Calculated properties

formula; functional; remark; result
PbZrO₃ (001) on ZrOS (100); r2SCAN+rVV10; -; "ideal work of separation (W_sep) 2.39 J/m2; shortest film–substrate distance 2.10 Å; interface dipole (ID) -0.433 eV"
BL B₂S₂O₉; r2SCAN+rVV10; -; "work of adhesion (Wad) 0.235 J/m2; shear stiffness per unit area 49.2 GPa/nm; van der Waals gap (nucleus to nucleus) 1.36 Å"
LaNi₂ (100) on β-W (100); r2SCAN+rVV10; -; "ideal work of separation (W_sep) 4.61 J/m2; shortest film–substrate distance 2.47 Å; work function difference (LaNi₂ minus W) -1.69 eV"
Te₂O₅ (001) on La₂Pd₂O₅ (100), coincidence cell 2; r2SCAN+rVV10; -; "ideal work of separation (W_sep) 1.23 J/m2; shortest film–substrate distance 1.97 Å"
Y₂BiO₂ (103) on CuAl₂ (101); r2SCAN+rVV10; -; "ideal work of separation (W_sep) 1.41 J/m2; shortest film–substrate distance 1.78 Å; work function difference (Y₂BiO₂ minus CuAl₂) -0.773 eV"
Fm-3m Ca(110) on C2/m Al2O3(100); r2SCAN+rVV10; this method failed a lab check: work of separation; ideal work of separation (W_sep) 0.572 J/m2
Pn-3m Cu2O(110) on P4mm BaTiO3(100); r2SCAN+rVV10; -; "ideal work of separation (W_sep) 1.68 J/m2; shortest film–substrate distance 1.87 Å; interface dipole (ID) -0.278 eV"
I-42m Cu2HgGeS4(103) on I-42d CuGaS2(103), fit 2; r2SCAN+rVV10; -; "ideal work of separation (W_sep) 1.50 J/m2; shortest film–substrate distance 2.25 Å; interface dipole (ID) -0.645 eV"